free pair of neutral nitrogen and osmium atoms, lowest state found, V(r)/(Z_1Z_2e²/4πε_0r)
functional: scalar-relativistic r2SCAN
remark: not checked against measurements
Coulomb screening function at an internuclear distance of 0.2 Å: 0.218
Coulomb screening function at an internuclear distance of 0.25 Å: 0.167
Coulomb screening function at an internuclear distance of 0.3 Å: 0.131
Coulomb screening function at an internuclear distance of 0.35 Å: 0.102
Coulomb screening function at an internuclear distance of 0.4 Å: 0.0804
Coulomb screening function at an internuclear distance of 0.45 Å: 0.0642

OH-covered Cu2O(100) (5.6 bridging OH per nm²), a model for native Cu oxide, reaction O-H* + Ru(tmm)(CO)3 → O-Ru(CO)3(tmm·H)* (Ru(tmm)(CO)3 = tricarbonyl(trimethylenemethane)ruthenium), 1.43 nm² of surface per supercell
functional: r2SCAN+rVV10
remark: this method missed its lab check on barriers
reaction barrier from the adsorbed state: 0.91 eV
transition-state energy referenced to the reactants at infinite separation: 0.19 eV

solid Rh(C15H27Si)(C6H10) (C15H27Si has SMILES Cc1c(C)c([Si](C)(C)C(C)(C)C)[c-](C)c1C, C6H10 has SMILES C=C(C)C(=C)C), molecular solid crystallizing in P-1, primitive cell containing 2 formula units
functional: r2SCAN-D4//rev-vdW-DF2
remark: the same calculation in rev-vdW-DF2 missed its lab check on differences between like compounds
ΔE_sub (static, no vibrations): 113.7 kJ/mol
molar enthalpy of sublimation at T = 298 K, taken as the electronic sublimation energy minus 2RT: 108.7 kJ/mol
D4 dispersion correction to the static sublimation energy: 81.1 kJ/mol

Ta [Im-3m, No. 229], unsupported (110) film with a thickness of 0.7 nm, made, 3 layers of atoms, upper face decorated with ordered oxygen adatoms (6.5 nm⁻²), J ∥ [1-1-1], T = 300 K
functional: DFT (r2SCAN)
remark: not checked against measurements
ballistic conductance per width G/W at -0.2 eV relative to the Fermi level: 7.76 G₀/nm
ballistic conductance per width G/W at -0.1 eV relative to the Fermi level: 8.04 G₀/nm
ballistic conductance per width G/W at +0.1 eV relative to the Fermi level: 8.37 G₀/nm
ballistic conductance per width G/W at +0.2 eV relative to the Fermi level: 8.52 G₀/nm

diamond cubic Si, B_Si-Cr_i, charge 0, spin 5/2, about C3v symmetry, nucleus: Si with 4 Si at 2.34 to 2.36 Å, 4.81 Å from the atom with the most spin, mean of 3 alike
functional: PBEsol on HSE06 geometries
spin density integrated over the atom's Voronoi cell: 0.029 electrons

aqueous [SbF(OH)3]⁻, seesaw, singlet
functional: ωB97M-V/SMD//B3LYP-D4 with no outer waters
Sb-F bond order (Wiberg): 0.33
lowest Sb–OH Wiberg bond index: 0.57
largest Sb–O(hydroxo) Wiberg bond index: 0.64

Hf(MeCp)2Me(OMe) adsorbed on W(110), with half a layer of O in threefold hollows (2×1), coverage 0.59 per nm², reacted: split into HfC13H17O (on O) and CH3 (on W), 1 Hf-C bond opened
functional: rev-vdW-DF2
remark: not checked against measurements; other products may be lower
ΔE_ads, reactive, from the gas phase (exothermic < 0): -1.91 eV

gas-phase dissociative ionization e⁻ + GaCl3(NCMe) → GaCl2(NCMe) + Cl⁺ + 2 e⁻, NCMe: acetonitrile
functional: ωB97M-V//ωB97X-D3(BJ)
remark: not checked against measurements
0 K thermochemical threshold energy: 17.42 eV

the gas-phase dissociative ionization e⁻ + nPrOH → CH3CH2CH2O⁺ (rearranged) + H + 2 e⁻, parent molecule: 1-propanol
functional: CCSD(T)//ωB97X-D3(BJ)
0 K thermochemical threshold energy: 10.57 eV

a free-standing (011) film of 8 cation layers cut from polar orthorhombic (Pca21) ZrO2, polar axis c, at -3% biaxial strain, bare, faces named by its polarization as cut
functional: r2SCAN on r2SCAN+rVV10 geometries
remark: not checked against measurements; the film left that phase as it relaxed, and what it became depends on the search
slab excess energy over the equally strained bulk, divided by the combined area of both faces: 1.191 J m⁻²
relative energy (unstrained monoclinic P21/c bulk taken as zero): 463.5 meV per cation
difference in vacuum energy level, positively poled face minus negatively poled face: 0.02 eV

amorphous indium gallium zinc oxide with an atomic ratio of In:Ga:Zn = 2:1:1, In atom (bonded to 4 O; to 5 O without the defect; 2.49 Å from the defect) at an O vacancy (charge +2; the missing O was bonded to 1 In and 2 Ga; nearest metals Ga at 2.3 Å, In at 2.5 Å, Ga at 2.6 Å, In at 3.1 Å and In at 3.6 Å)
functional: DFT (r2SCAN)
remark: such values missed their lab check, which had only other elements; a learned potential made the glass
¹¹⁵In quadrupole coupling C_Q (eQV_zz/h): -165 MHz
asymmetry parameter of the nuclear quadrupole interaction: 0.10

the reaction Co(iPr-amd)2* + O* → Co(CH3CH(CH2)NC(CH3)NCH(CH3)CH3)(iPr-amd)* + OH* on Co(0001), iPr-amd: N,N'-diisopropylacetamidinate
functional: optB88-vdW//rev-vdW-DF2
remark: the same calculation in rev-vdW-DF2 missed its lab check; the barrier may be far too high, as the path may not begin at the reactant's lowest pose
activation energy Ea (reference: reactants adsorbed separately): 1.95 eV

ZnF2(110) with one added ZnF2 unit, added Zn atom (originally bonded to 5 F) carrying 2 hfac (the surface has 2 F fewer), 1.65 nm² cell
functional: r2SCAN+rVV10
net Bader charge on the Zn atom: 1.47 e
summed ligand Bader charge: -1.41 e
Δz(Zn), outward positive: 0.28 Å
shortest bond length between the Zn atom and the surface: 2.02 Å
Nb(Zn–surface), remaining: 2

gas-phase reaction MoOF4 + SiCl(OSiH3)3 → Mo(OSi(OSiH3)3)ClF4, second reactant: a molecular model of a chloride; surface modeled: silica
functional: ωB97M-V//ωB97X-D3(BJ)
remark: not checked against measurements
activation enthalpy at 298 K relative to the separated reactants on the singlet surface: 116.2 kJ/mol

amorphous In-Ga mixed oxide with a molar In-to-Ga ratio of 3:1, In atom (bonded to 6 O; 2.76 Å from the defect) at an O vacancy holding two H (charge 0; as two H on metals; the missing O was bonded to 1 In and 2 Ga; nearest metals Ga at 1.9 Å, Ga at 2.0 Å, In at 2.3 Å, In at 3.2 Å and Ga at 3.2 Å)
functional: DFT (r2SCAN)
remark: such values missed their lab check, which had only other elements; a learned potential made the glass
¹¹⁵In quadrupole coupling C_Q (eQV_zz/h): -202 MHz
asymmetry parameter of the nuclear quadrupole interaction: 0.48

an extra Li atom in amorphous La2O3, charge +1, Fermi level at mid-gap, mean over cells' lowest sites
functional: DFT (r2SCAN)
remark: not checked against measurements; a learned potential made the glass; the glass settled further in some cells
incorporation energy with respect to bulk Li: -1.87 eV
formation energy with μ_Li set to the energy of an isolated Li atom: -3.45 eV

(Ca, Sn)-codoped w-AlN with Ca on 8.33% and Sn on 8.33% of cation sites, relaxed lattice parameters and positions (zero stress), one Al40Ca4Sn4N48 SQS, no configurational averaging
functional: r2SCAN+rVV10
remark: this method missed its lab check
k_t²: 7.3 %

Si-doped rutile TiO2 (3 Si replacing Ti in 8 formula units), SG P-1, 1 SQS cell, unstressed
functional: DD-PBE0 on r2SCAN+rVV10 geometries
remark: not checked against measurements; functionals give different space groups
calculated bandgap: 3.40 eV

SiMe2Cl2 adsorbed on Ir(111), with a quarter layer of O in fcc hollows (2×2), associative (non-dissociative) adsorption at 0.98 nm⁻²
functional: vdW-DF2
remark: not checked against measurements; at best metastable, as a reacted form is lower in r2SCAN+rVV10
adsorbate binding energy Eb (more negative = stronger binding): -0.53 eV

amorphous SiO2 surface with an OH density of 4.1 nm⁻², reaction [CHO2]* + Hf(NMe2)4 → NMe2* + [CHO2]Hf(NMe2)3 (Hf(NMe2)4 = tetrakis(dimethylamido)hafnium) at a full inhibitor layer of HCOOH (bound by HCOOH + OH* → CHO2* + H2O; 4.1 per nm²), less one molecule per cell,, 1.45 nm² of surface per supercell
functional: rev-vdW-DF2//r2SCAN+rVV10
remark: not checked against measurements; a higher saddle may lie on the way; one patch of a glass that a learned potential made; the slab has a lower form
transition-state energy referenced to the reactants at infinite separation: 0.09 eV
reaction barrier from the adsorbed state: 0.93 eV

F occupying the oxygen site in amorphous 2:1:2 In-Ga-Zn oxide, oxygen site, original nearest neighbors: Zn 1.98 Å, In 2.08 Å, In 2.09 Å
functional: DFT (r2SCAN)
remark: a learned potential made the glass; not checked against measurements; one site in one model
ΔE_rxn of O vacancy filling (½F2 reference, charge 0 → +1, EF = EC, negative when favored): -4.97 eV
ΔE_rxn of O vacancy filling (½F2 reference, charge +2 → +1, EF = EC, negative when favored): -4.25 eV

H2O on an a-InGaZnO4 surface with an OH density of 6.9 nm⁻², associative (non-dissociative) adsorption at 0.86 nm⁻²
functional: RPBE-D3//r2SCAN+rVV10
remark: not checked against measurements; one small patch, and a learned potential made the glass; the surface is metastable, as it has a lower form
adsorbate binding energy Eb (more negative = stronger binding): -0.73 eV

gas-phase dissociation GeH3(iBu)⁺ → GeH3 + iBu⁺ (rearranged)
functional: ωB97M-V//ωB97X-D3(BJ)
remark: not checked against measurements
ΔE of dissociation at 0 K: 0.32 eV

second transition state in the aqueous cleavage of the Si-Si bond of SiH(OH)-SiH2 in the ring SiH(OH)(SiH2)3 (a cluster model of amorphous silicon) by HF, 3 further explicit waters, etchant at 1 mol/L, associative path; at this point: Si-Si breaks
functional: B3LYP-D4/C-PCM
d(Si–Si) for the bond to the leaving group: 3.010 Å
magnitude of the imaginary frequency ν‡: 111 cm⁻¹